First-principles data

Hg7ZnTe8 in Amm2, neutral Te interstitial, 32-atom cell by r2SCAN0 (remark: doubtful: the k-mesh, or the interpolation on it, may be too coarse) => calculated energy separation between the highest filled and lowest empty states 0.000 eV
ordered Hg₀.₅Cd₀.₅S₀.₅Te₀.₅ in R3m, N_S, 1 in 7 by r²SCAN => calculated energy separation between the highest filled and lowest empty states 0.000 eV
Ga₆NP₃As₂ in Pm, Ga_As (q = 0) (site 1 of 2), 24-atom cell by LDA => calculated energy separation between the highest filled and lowest empty states 0.000 eV
β′-molybdenum(VI) oxide in P2₁/c, Zn_Mo (site 2 of 2), 1 in 8 by AM05 => calculated energy separation between the highest filled and lowest empty states 0.000 eV
ordered CuGa₀.₅Al₀.₅Te₂ in I4̄, Ge_Ga, 1 in 4 by vdW-DF => calculated energy separation between the highest filled and lowest empty states 0.000 eV
CdCN₂ (cadmium cyanamide) in R3̄m, vanadium substitutional on Cd, 6.25% V by PBEsol => calculated energy separation between the highest filled and lowest empty states 0.377 eV
Cu₃PSe₄ (copper selenophosphate) in Pmn2₁, Mo_P, 1 in 4 by PBEsol => calculated energy separation between the highest filled and lowest empty states 0.000 eV
AlIn₂NP₂ in P1, S_N (next to 4 In), 1 in 4 by WC => calculated energy separation between the highest filled and lowest empty states 0.000 eV
CrK₂OF₅ in C2/c by PBEsol => calculated energy separation between the highest filled and lowest empty states 0.948 eV
AgFe2GaTe4 in I-42m, Rh substituting for Fe, 1 in 8 by r²SCAN (remark: doubtful: the moment doesn't fit the electron count, so bands are partly filled on this k-mesh) => calculated energy separation between the highest filled and lowest empty states 0.064 eV
YPSe in Cm, Br_P (site 1 of 2), 1 in 10 by vdW-DF-cx => calculated energy separation between the highest filled and lowest empty states 0.000 eV
ordered In₀.₇₅Al₀.₂₅As in P4̄m2, Ga_In (site 1 of 2), 1 in 12 by LDA => calculated energy separation between the highest filled and lowest empty states 0.137 eV
Mo3Te4 in R-3 by LMBJ (remark: doubtful) => calculated energy separation between the highest filled and lowest empty states 0.083 eV
NbOBr₂ (niobium oxide dibromide), Sb_Nb in a sheet, 1 in 8 by r2SCAN+SOC => calculated energy separation between the highest filled and lowest empty states 0.560 eV
KH₈N₃ in C222₁, C_N (3-fold site), 1 in 18 by PBEsol => calculated energy separation between the highest filled and lowest empty states 0.805 eV
CoSr₂B₂O₆ in C2/m, La_Sr, 1 in 6 by HISS (remark: not the ground state) => calculated energy separation between the highest filled and lowest empty states 2.983 eV, net μ_spin per cell 8 μ_B, largest local spin magnetic moment μ_spin 2.721 μ_B